DFT results

formula & theory & remark & result \\
\hline
single Ir atom adsorbed at the B step edge (triangular microfacet) of Ag(111) & transition-state theory on RPBE with r2SCAN+rVV10's prefactor & the same calculation in r2SCAN+rVV10 missed its lab check on barriers; the adatom is metastable, as it's lower once it enters or rearranges the surface; functionals disagree on its spin & terrace hopping rate per path at 25 °C 3.2e+10 s⁻¹ \\
single Zr atom adsorbed at the B step edge (triangular microfacet) of Au(111) & transition-state theory on RPBE & the same calculation in r2SCAN+rVV10 missed its lab check on barriers; the prefactor is assumed, and may be tenfold off & terrace hopping rate per path at 25 °C 2.1e+11 s⁻¹ \\
single Nb adatom at an A step (with a square microfacet) of Al(111) & transition-state theory on r2SCAN+rVV10 & this method missed its lab check on barriers; the adatom is metastable, as it's lower once it enters or rearranges the surface; functionals disagree on its spin; only a scale, as the barrier is under 3 kT & terrace hopping rate per path at 250 °C 1.3e+11 s⁻¹; terrace hopping rate per path at 400 °C 2.5e+11 s⁻¹ \\
single Fe adatom at an A step (with a square microfacet) of Ni(111) & transition-state theory on RPBE & the same calculation in r2SCAN+rVV10 missed its lab check on barriers; only a scale, as the barrier is under 3 kT & terrace hopping rate per path at 100 °C 1.7e+11 s⁻¹; terrace hopping rate per path at 250 °C 3.7e+11 s⁻¹; terrace hopping rate per path at 400 °C 5.6e+11 s⁻¹ \\